Calculated properties

Compound & Symmetry & System & Functional & Si-site substitutional solution enthalpy of P [eV] & ΔH$_{sol}$(P on Si site) at saturation [eV] & ΔV per P-for-Si substitution [Å3] \\
\hline
triclinic cobalt nickel silicide (CoNi$_{7}$Si$_{8}$) & P$\bar{1}$, No. 2 & dilute P impurity & PBEsol & -0.47 & 0.06 & -0.6 \\